{"formula": "monoclinic HfO2", "sg": "P21/c", "case": "interstitial Ir, net spin 0 μB at charge +3 and 1 μB at charge +2", "xc": "HSE06", "remark": "a lower electronic state was found; from an extrapolated curve; such barriers missed their lab check, and real ones can be far lower", "classical electron capture barrier at charge +3 from the configuration coordinate diagram [eV]": 0.25}
{"formula": "C on Si's site near the interface of SiO2 on the polar faces of 4H-SiC", "case": "0.8 Å into the 4H-SiC from interface 1, the Si face, (0001), of 4H-SiC against SiO2, at a site bonded to 3 C + 1 O", "xc": "HISS", "remark": "one site in one model; a metastable level in HSE06; includes a wider rearrangement of the stack; its depth differs with its charge; the same calculation in HSE06 missed its lab check", "ε(+2/+1) − E_VBM, 4H-SiC [eV]": 1.06, "ε(+1/0) − E_VBM, 4H-SiC [eV]": 0.63}
{"formula": "tetragonal Hf0.5Zr0.5O2 in P42/nmc with Y at 6.25% of the cation sites, compensating O vacancies at 1.56% and non-compensating O vacancies at 1.56% of the O sites", "case": "zero stress, one Hf15Zr15Y2O62 special quasirandom structure (SQS)", "xc": "HSE06 on r2SCAN+rVV10 geometries", "remark": "not checked against measurements", "calculated E_gap (counting any defect levels) [eV]": 2.26}
{"formula": "aqueous cleavage of the Si-N bond of Si(OH)3-NH2 (a cluster model of silicon nitride) by water (helped by NH4⁺)", "case": "3 extra explicit H2O, [etchant] = 1 M, associative pathway", "xc": "r2SCAN-D4/SMD//B3LYP-D4", "remark": "this method missed its lab check", "Gibbs free energy of the product complex relative to the separated reactants at 25 °C [kJ/mol]": -44.9}
{"formula": "the gas-phase reaction AsH2Ph → AsH2 + Ph", "xc": "ωB97M-V//PBE0-D3(BJ)", "remark": "not checked against measurements", "bond dissociation enthalpy (BDE) at 298 K [kJ/mol]": 304.3, "reaction Gibbs free energy at 298 K and 1 bar [kJ/mol]": 256, "reaction Gibbs free energy at 500 K and 1 bar [kJ/mol]": 223, "reaction Gibbs free energy at 700 K and 1 bar [kJ/mol]": 189}
{"formula": "InGaZnO4", "sg": "P2/m", "case": "pair made of the O self-interstitial and substitutional Hf on the In site (O(i)–Hf(In)), Ga and Zn ordered in rows, charge +2, spin 1/2, on the In site with 6 O at a mean 2.19 Å, about Cs symmetry, nucleus: In with 6 O at 2.09 to 2.27 Å, 2.98 Å from the atom with the most spin, mean of 2 alike", "xc": "r2SCAN on HSE06 geometries", "remark": "the isotropic part lacks core polarization", "¹¹⁵In isotropic hyperfine constant [MHz]": -57.3, "¹¹⁵In dipolar hyperfine coupling T (A∥ = A_iso + 2T) [MHz]": 6.48}
{"formula": "4H-SiC", "case": "substitutional Ga on the C site (Ga(C)), at the 2b Wyckoff position with 4 Si nearest neighbours, average distance 1.88 Å", "xc": "HSE06", "closest gallium–silicon distance, charge state -1 [Å]": 2.15, "off-center distance of the Ga dopant, charge state -1 [Å]": 0.00}
{"formula": "bare Mo(110)", "case": "Si(NCO)4 adsorbed, 1.12 nm² cell", "xc": "r2SCAN+rVV10", "adsorption-induced dipole moment per cell, positive if its positive end points away from the surface [e Å]": -0.26, "change in work function upon adsorption [eV]": 0.37, "vibrational zero-point term in the adsorption energy [eV]": -0.13, "ΔS_ads^harm at 250 °C, 1 bar [J/(mol K)]": -311}
{"formula": "breaking of the Si-O bond in a cluster model of SiO2, Si(OSiH3)2F-OSiH3, on reaction with OH⁻ in the aqueous phase", "case": "3 extra explicit H2O, [etchant] = 1 M, associative pathway", "xc": "r2SCAN-D4/SMD//B3LYP-D4", "remark": "this method missed its lab check", "Gibbs free energy of association of the separated reactants into the reactant complex at 25 °C [kJ/mol]": 30.9, "free energy ΔG of the reaction intermediate referenced to infinitely separated reactants (adduct, 25 °C) [kJ/mol]": -26.6, "Gibbs energy of the Si–O cleavage transition state (TS2) at 25 °C measured from the reactants at infinite separation [kJ/mol]": 17.3, "Gibbs free energy of the product complex relative to the separated reactants at 25 °C [kJ/mol]": -21.7}
{"formula": "amorphous InGaZnO_x (In/Ga/Zn molar ratio 3/1/2)", "case": "In atom (neighbours O at 2.06, 2.10, 2.11, 2.12 and 2.29 Å; nearest metal Ga at 3.06 Å; 2.41 Å from the defect) at an O vacancy (charge +2; the missing O was bonded to 3 In and 1 Zn; nearest metals In at 2.4 Å, In at 2.5 Å, In at 2.6 Å, Zn at 2.8 Å and In at 3.5 Å)", "xc": "HSE06 ΔSCF on r2SCAN geometries", "remark": "not checked against measurements; a learned potential made the glass; without the cell's charged background, about 0.2 eV higher per unit of positive charge", "In 3d core-level binding energy shift relative to the In average in the defect-free film [eV]": -0.01}
{"formula": "butanal adsorbed on hydroxylated α-Al2O3(0001), with 15.3 bridging OH per nm²", "case": "intact molecule, surface coverage 0.73 nm^-2", "xc": "r2SCAN+rVV10", "total Bader charge summed over the adsorbate atoms, net of nuclear charge [e]": -0.01, "change in vacuum level on adsorption [eV]": -0.05}
{"formula": "NH3 adsorbed on the clean ZrN(100) surface", "case": "intact molecule, surface coverage 0.73 nm^-2", "xc": "r2SCAN+rVV10", "remark": "the program warned about an electronic state", "slab deformation energy [eV]": 0.05, "ΔE_def of the adsorbate [eV]": 0.00, "interaction energy between the distorted adsorbate and distorted surface [eV]": -1.07, "nonlocal vdW term of the adsorption energy [eV]": -0.17, "ΔZPE_ads [eV]": 0.08, "largest harmonic wavenumber of the adsorbed species [cm-1]": 3549}
{"formula": "gaseous GaMe2(NMe2)⁻", "case": "doublet, anion of: (dimethylamido)dimethylgallium", "xc": "ωB97X-D3(BJ)", "remark": "the ion is at best metastable", "distance from the gallium centre to a ligand carbon atom [Å]": 2.028, "Ga–N distance [Å]": 1.936, "C-Ga-C bond angle [degrees]": 113, "angle C-Ga-N [degrees]": 108}
{"formula": "diamond cubic Si", "case": "migration of the Ag interstitial, path: the lowest for long-range travel, charge +1", "xc": "r2SCAN", "remark": "this method missed its lab check", "pressure derivative of the migration barrier, dE_m/dP [Å³]": 3.7, "strain derivative of the migration barrier for biaxial strain in the (001) plane (tensile positive) [meV/%]": -28, "(∂Em/∂ε)_min over orientations, uniaxial stress along [110], tension positive [meV/%]": -31, "largest (most positive) strain coefficient of the migration energy among orientations, under uniaxial tension along [110] [meV/%]": 4}
{"formula": "electron-impact dissociative attachment of WO2F gas forming WO2 and F⁻", "xc": "B2GP-PLYP-D3(BJ)//ωB97X-D3(BJ)", "remark": "not checked against measurements", "thermochemical threshold Eth(0 K) [eV]": 2.88}
{"formula": "elementary step SiH3Cl* → SiH2Cl* + H* at the Ni/Si-terminated (111) surface of NiSi", "xc": "harmonic transition-state theory on RPBE//rev-vdW-DF2", "remark": "the saddle is mainly another motion than the bond's breaking; the reactant is unbound in this method, so this means little", "log10 of the rate constant of the forward reaction in s⁻¹ at 200 °C": 8.8, "log10 of the rate constant of the forward reaction in s⁻¹ at 300 °C": 9.3, "log10 of the rate constant of the forward reaction in s⁻¹ at 400 °C": 9.6}
{"formula": "interstitial H2 in a-In2O3", "case": "mean over near-void sites", "xc": "HSE06 (relaxed in HSE06)", "remark": "a learned potential made the glass; not checked against measurements", "lowest single-hop migration barrier of H2 in charge state 0 [eV]": 0.79, "lowest single-hop Ea (H2 → metal–H + OH, q = 0) [eV]": 0.39}
{"formula": "CH2CH* → CH2C* + H* on Rh(211)", "xc": "harmonic transition-state theory on rev-vdW-DF2", "remark": "this method missed its lab check on barriers", "log10 of the rate constant of the forward reaction in s⁻¹ at 200 °C": 11.5, "log10 of the rate constant of the forward reaction in s⁻¹ at 300 °C": 11.7, "log10 of the rate constant of the forward reaction in s⁻¹ at 400 °C": 11.9, "lg(k_rev/s⁻¹) at 300 °C, site-normalised, unit coverages": 6.8}
{"formula": "clean p(2×2)-reconstructed Ge(100) surface with asymmetric (buckled) dimers after uptake of 1.6 HBr/nm²", "case": "removal of one surface atom as GeBr2(g), surface unit cell of 1.28 nm²", "xc": "r2SCAN+rVV10", "remark": "not checked against measurements; an upper bound", "E_rem, lowest value among the sites found, any ligands sourced from the surface [eV]": 4.01}
{"formula": "water-induced splitting of the Si–N linkage of Si(NH2)3-NHSi(OH)3 (a molecular model of silicon nitride) in aqueous media", "case": "extra explicit H2O: 3, medium: pure water, mechanism: associative", "xc": "r2SCAN-D4/SMD//B3LYP-D4", "remark": "this method missed its lab check; the change with temperature is unreliable; probably overstates the barrier, as another protonated group would leave first; ωB97M-V's Si-N barriers are far below those from measured etch rates", "log10 k (Eyring, per bond, k in s⁻¹, 80 °C, pure water)": 5.3, "log10 k (Eyring, per bond, k in s⁻¹, 160 °C, pure water)": 5.5}
{"formula": "silicon-doped ZrO2 in the polar Pca2_1 phase, Si on 6.25% of cation sites", "case": "(111) epitaxial film, +1% biaxial strain, alloy modeled by one Zr30Si2O64 SQS", "xc": "r2SCAN+rVV10", "remark": "not checked against measurements; the polar phase is strongly distorted", "a lattice parameter [Å]": 5.297, "b [Å]": 5.080, "lattice parameter c [Å]": 5.067}
{"formula": "amorphous SiO2 of low density", "case": "one H2O molecule, at one cell's lowest site, centred 2.99 Å from the nearest atom of the undisturbed glass, closest contact H to O 2.39 Å", "xc": "PBE0-D3(BJ) on r2SCAN+rVV10 geometries", "remark": "not checked against measurements; the glass is a bond-switching model", "solution energy (relative to the free gas, negative if bound) [eV]": -0.46}
{"formula": "Ga⁺ + NCO + 2e⁻ product channel in the electron ionization of gas-phase Ga(NCO)", "xc": "CCSD(T)//ωB97X-D3(BJ)", "remark": "not checked against measurements", "thermochemical threshold Eth(0 K) [eV]": 10.62}
{"formula": "gas-phase dissociative electron attachment e⁻ + ZrCp(NMe2) → Zr(NMe2) + Cp⁻", "xc": "PBE0-D3(BJ)//ωB97X-D3(BJ)", "remark": "not checked against measurements; a ground state's spin is unsure", "thermochemical threshold Eth(0 K) [eV]": 2.84}
{"formula": "atomic H adsorbed on AlN(10-10), with one OH on each top Al and one H on each top N", "case": "adsorbate loading of 1.08 per nm²", "xc": "r2SCAN+rVV10", "remark": "the surface is metastable, as it has a lower form", "minimum non-bonding H···H separation, adsorbate to surface [Å]": 2.33}
{"formula": "Ca3Pb", "sg": "Pm-3m", "case": "r2SCAN structure", "xc": "PBEsol", "remark": "it has a gap, or nearly one, in some functional, so may be no metal; the lattice has imaginary phonons at 295 K in one or more functionals", "ρ₀λ product (constant mean free path approximation) [×10⁻¹⁶ Ω m²]": 101}
{"formula": "gas-phase reaction Al(N(CH3)2)2(CH3O) → Al(N(CH3)2)(CH3O) + N(CH3)2", "xc": "CCSD(T)//PBE0-D3(BJ)", "remark": "not checked against measurements", "reaction enthalpy at 298 K [kJ/mol]": 383.1}
{"formula": "gaseous SiF3(NH2)", "case": "name: aminotrifluorosilane", "xc": "ωB97X-D3(BJ)", "q_Hirshfeld(Si) [e]": 0.61, "Hirshfeld charge per F atom [e]": -0.19, "net Hirshfeld charge on the amido (NH2) group [e]": -0.04}
{"formula": "CH3C(O)NC* + O* → CH2C(O)NC* + OH* on Ru(10-15)", "xc": "r2SCAN+rVV10//rev-vdW-DF2", "remark": "the same calculation in rev-vdW-DF2 missed its lab check; the barrier may be too low, as DFT didn't follow the whole path", "reaction barrier referenced to the separately adsorbed reactants [eV]": 1.46}
{"formula": "reaction of [Cu(H2O)6]²⁺ with H2PO4⁻ in water to give [Cu(H2PO4)(H2O)5]⁺ and H2O", "case": "ligand, in any protonation state: phosphate", "xc": "ωB97M-V/C-PCM//B3LYP-D4 with no outer waters", "remark": "the same calculation in ωB97M-V/SMD missed its lab check", "log10 K_assoc at T = 25 °C": 10.5}
{"formula": "gas-phase reaction Si(NMe2)(OiPr)3 → Si(NMe2)(OiPr)2 + OiPr", "xc": "a collision-limit estimate on PBE0-D3(BJ)", "remark": "not checked against measurements", "log10 of the upper limit to the high-pressure-limit rate constant (s⁻¹) at 200 °C": -33.5, "log10 of the upper limit to the high-pressure-limit rate constant (s⁻¹) at 300 °C": -24.0, "log10 of the upper limit to the high-pressure-limit rate constant (s⁻¹) at 400 °C": -17.3}
{"formula": "Sc + W system (two neutral atoms in free space)", "case": "lowest state identified, atoms colliding head-on, vs. initial relative kinetic energy", "xc": "scalar-relativistic PBE0", "remark": "not checked against measurements", "r_min at 300 eV [Å]": 0.839, "r_min at 1000 eV [Å]": 0.617, "r_min at 3000 eV [Å]": 0.440}